harmonic transition-state theory on optB88-vdW//rev-vdW-DF2 run on reaction MoF₅* + H* → MoF₄* + HF* on Mo/Si-terminated tetragonal MoSi₂(110) (remark: the same calculation in rev-vdW-DF2 missed its lab check on barriers) finished: common logarithm of the rate constant of the forward reaction in s⁻¹ per site, at 200 °C and unit coverages = -3.6, common logarithm of the rate constant of the forward reaction in s⁻¹ per site, at 300 °C and unit coverages = -0.8, common logarithm of the rate constant of the forward reaction in s⁻¹ per site, at 400 °C and unit coverages = 1.2, log10 kb (s⁻¹ per site, unit coverages) at 300 °C = 2.2